{"formula": "low-density a-InGaZnO4 (ρ = 5.24 g/cm³)", "case": "Ga atom (neighbours O at 1.92, 1.94 and 1.96 Å; nearest metal Zn at 3.09 Å; 1.81 Å from the defect) with the most spin in its sphere at an O vacancy holding one H (charge 0; as H on metal; the missing O was bonded to 2 Ga and 1 Zn; nearest metals Ga at 1.8 Å, Ga at 2.0 Å, Zn at 2.3 Å, In at 3.4 Å and In at 3.9 Å)", "xc": "LAK on r2SCAN geometries", "remark": "a learned potential made the glass; it may ionize in a larger cell; this form is never the stable one in HSE06", "s contribution to the local spin moment in the PAW sphere [electrons]": 0.213, "p contribution to the atom's net spin in its projector augmented-wave (PAW) sphere [electrons]": 0.112, "d contribution to the atomic spin moment inside the PAW sphere [electrons]": -0.005}
{"formula": "Ga-Zn-O in the amorphous phase (Ga:Zn at. ratio 1:5)", "case": "O atom (neighbours Ga at 1.85 Å (which has 3 O), Zn at 1.95 Å (4 O), Zn at 1.95 Å (3 O); 2.36 Å from the defect) at an O vacancy holding one H (charge 0; as H on metal; the missing O was bonded to 1 Ga and 3 Zn; nearest metals Ga at 1.7 Å, Zn at 2.0 Å, Zn at 2.0 Å, Zn at 2.2 Å and Zn at 3.1 Å)", "xc": "LAK on r2SCAN geometries", "remark": "a learned potential made the glass; this form is never the stable one in HSE06", "s contribution to the local spin moment in the PAW sphere [electrons]": 0.004, "p contribution to the atom's net spin in its projector augmented-wave (PAW) sphere [electrons]": 0.046}
{"formula": "amorphous Ga2O3", "case": "Ga atom (neighbours O at 1.87, 1.88, 1.88, 1.99 and 2.07 Å; nearest metal Ga at 2.86 Å; 2.16 Å from the defect) at an O vacancy (charge +1; the missing O was bonded to 4 Ga; nearest metals Ga at 1.8 Å, Ga at 2.2 Å, Ga at 2.2 Å, Ga at 2.3 Å and Ga at 3.4 Å)", "xc": "LAK on r2SCAN geometries", "remark": "a learned potential made the glass; this form is never the stable one in HSE06", "s contribution to the local spin moment in the PAW sphere [electrons]": 0.001, "p contribution to the atom's net spin in its projector augmented-wave (PAW) sphere [electrons]": 0.000, "d contribution to the atomic spin moment inside the PAW sphere [electrons]": 0.003}
{"formula": "amorphous phase of In-Ga-Zn-O with 1:3:6 cation stoichiometry", "case": "Zn atom (neighbours O at 1.90, 1.93, 1.99 and 2.17 Å; nearest metal Zn at 3.04 Å; 4.34 Å from the defect) at an O vacancy (charge +1; the missing O was bonded to 2 Ga and 1 Zn; nearest metals Ga at 1.8 Å, Zn at 2.2 Å, Ga at 2.3 Å, Zn at 3.1 Å and Ga at 3.1 Å)", "xc": "r²SCAN", "remark": "a learned potential made the glass; it may ionize in a larger cell; this form is never the stable one in HSE06", "s contribution to the local spin moment in the PAW sphere [electrons]": 0.003, "p contribution to the atom's net spin in its projector augmented-wave (PAW) sphere [electrons]": 0.002, "d contribution to the atomic spin moment inside the PAW sphere [electrons]": 0.002}
{"formula": "amorphous In-Ga-Zn oxide (In:Ga:Zn = 1:3:2)", "case": "Ga atom (neighbours O at 1.78, 1.84 and 1.88 Å; nearest metal In at 3.11 Å; 1.77 Å from the defect) at an O vacancy (charge +1; the missing O was bonded to 2 Ga and 1 Zn; nearest metals Ga at 1.8 Å, Ga at 1.8 Å, Zn at 2.1 Å, Ga at 2.9 Å and Zn at 3.5 Å)", "xc": "LAK on r2SCAN geometries", "remark": "a learned potential made the glass; this form is never the stable one in HSE06", "s contribution to the local spin moment in the PAW sphere [electrons]": 0.024, "p contribution to the atom's net spin in its projector augmented-wave (PAW) sphere [electrons]": 0.052, "d contribution to the atomic spin moment inside the PAW sphere [electrons]": 0.013}
{"formula": "amorphous phase of In-Ga-Zn-O with 4:1:1 cation stoichiometry", "case": "O atom (neighbours In at 2.12 Å (which has 5 O), In at 2.20 Å (5 O), In at 2.20 Å (6 O), In at 2.22 Å (6 O); 3.11 Å from the defect) at an O vacancy (charge +1; the missing O was bonded to 4 In; nearest metals In at 2.2 Å, In at 2.3 Å, In at 2.5 Å, In at 2.7 Å and Ga at 3.3 Å)", "xc": "LAK on r2SCAN geometries", "remark": "a learned potential made the glass; it may ionize in a larger cell; this form is never the stable one in HSE06", "s contribution to the local spin moment in the PAW sphere [electrons]": 0.008, "p contribution to the atom's net spin in its projector augmented-wave (PAW) sphere [electrons]": 0.052}
{"formula": "amorphous phase of In-Ga-Zn-O with 1:2:1 cation stoichiometry", "case": "Zn atom (neighbours O at 1.96, 1.96, 1.99 and 2.07 Å; nearest metal Ga at 3.00 Å; 4.67 Å from the defect) at an O vacancy (charge +1; the missing O was bonded to 1 In and 2 Ga; nearest metals Ga at 1.8 Å, Ga at 2.3 Å, In at 3.3 Å, In at 3.3 Å and Ga at 3.5 Å)", "xc": "LAK on r2SCAN geometries", "remark": "a learned potential made the glass; this form is never the stable one in HSE06", "s contribution to the local spin moment in the PAW sphere [electrons]": 0.005, "p contribution to the atom's net spin in its projector augmented-wave (PAW) sphere [electrons]": 0.003, "d contribution to the atomic spin moment inside the PAW sphere [electrons]": 0.001}
{"formula": "Ga-Zn-O in the amorphous phase (Ga:Zn at. ratio 1:1)", "case": "O atom (neighbours Ga at 1.84 Å (which has 4 O), Ga at 1.84 Å (4 O), Zn at 2.03 Å (4 O); 2.49 Å from the defect) at interstitial H (charge 0; as H on metal; nearest metals Zn at 1.7 Å, Zn at 1.8 Å, Ga at 3.2 Å, Ga at 3.3 Å and Ga at 3.3 Å)", "xc": "r²SCAN", "remark": "a learned potential made the glass; the structure isn't a minimum in HSE06; this form is never the stable one in HSE06", "s contribution to the local spin moment in the PAW sphere [electrons]": 0.004, "p contribution to the atom's net spin in its projector augmented-wave (PAW) sphere [electrons]": 0.061}
{"formula": "amorphous Ga-Zn oxide (Ga:Zn = 2:1)", "case": "Zn atom (neighbours O at 1.96, 1.99, 2.00, 2.08 and 2.19 Å; nearest metal Ga at 2.79 Å; 4.41 Å from the defect) at interstitial H (charge 0; as H on metal; nearest metals Zn at 1.7 Å, Zn at 1.8 Å, Zn at 2.1 Å, Ga at 3.3 Å and Ga at 3.5 Å)", "xc": "r²SCAN", "remark": "a learned potential made the glass; this form is never the stable one in HSE06", "s contribution to the local spin moment in the PAW sphere [electrons]": -0.006, "p contribution to the atom's net spin in its projector augmented-wave (PAW) sphere [electrons]": -0.004, "d contribution to the atomic spin moment inside the PAW sphere [electrons]": 0.049}
{"formula": "In-Ga-O in the amorphous phase (In:Ga at. ratio 1:2)", "case": "O atom (neighbours Ga at 1.86 Å (which has 4 O), Ga at 1.91 Å (4 O), Ga at 2.04 Å (4 O); 2.67 Å from the defect) at an O vacancy holding one H (charge 0; as H on metal; the missing O was bonded to 2 In and 1 Ga; nearest metals In at 1.8 Å, Ga at 1.9 Å, In at 2.4 Å, Ga at 3.2 Å and Ga at 3.3 Å)", "xc": "HSE06 on r2SCAN geometries", "remark": "a learned potential made the glass; it may ionize in a larger cell; this form is never the stable one in HSE06", "s contribution to the local spin moment in the PAW sphere [electrons]": 0.006, "p contribution to the atom's net spin in its projector augmented-wave (PAW) sphere [electrons]": 0.033}
{"formula": "amorphous In-Ga-Zn oxide (In:Ga:Zn = 2:1:3)", "case": "Ga atom (neighbours O at 1.82, 1.83 and 1.91 Å; nearest metal Ga at 2.81 Å; 2.03 Å from the defect) with the most spin in its sphere at an O vacancy (charge +1; the missing O was bonded to 1 In, 1 Ga and 1 Zn; nearest metals Ga at 2.0 Å, Zn at 2.2 Å, In at 2.3 Å, In at 2.9 Å and Zn at 3.2 Å)", "xc": "LAK on r2SCAN geometries", "remark": "a learned potential made the glass; this form is never the stable one in HSE06", "s contribution to the local spin moment in the PAW sphere [electrons]": 0.085, "p contribution to the atom's net spin in its projector augmented-wave (PAW) sphere [electrons]": 0.098, "d contribution to the atomic spin moment inside the PAW sphere [electrons]": 0.003}